HSE06+D3 gives monoclinic platinum titanium fluoride PtTiF7 (C2/c) a calculated smallest direct gap of 2.73 eV and a D_calc of 5.14 g cm⁻³.
derived from r2SCAN and from AFQMC on cohesion (with the RPA's size correction) predicts that ScAlO3 perovskite has an E_coh/V (AFQMC) of 0.727 eV/Å³.
DFT-r2SCAN predicts that tetragonal YSi2 has a D_calc of 4.18 g cm⁻³, a cohesive energy E_c of 5.05 eV per atom and an electronic density of states at the Fermi level N(E_F) of 0.416 per eV per atom. As measured, it has a density of 4.39 g/cm³ (tetragonal, theoretical density).
DFT-PBEsol gives tetragonal chromium titanium niobium oxide CrTiNb8O7 (P4/mmm) a V/N of 12.5 Å3/atom.
DFT-r2SCAN predicts that Ba4CuN3 (P2/m) has a D_calc of 5.08 g cm⁻³, an energy above the lowest-energy combination of other phases of 87 meV per atom, a cohesive energy E_c of 3.79 eV per atom and an electronic density of states at the Fermi level N(E_F) of 0.18 per eV per atom.
DFT-r2SCAN predicts that the (110) surface of CsAu (Fm-3m) has a surface energy of 0.16 J m⁻².
DFT-r2SCAN gives the (01-15) surface of HfTiMn4 (R3m) a surface energy of 2.21 J m⁻².
DFT-r2SCAN gives the monoclinic zinc titanium oxide Zn2Ti3O8 (101) surface (P21) an ionisation energy of 7.52 eV.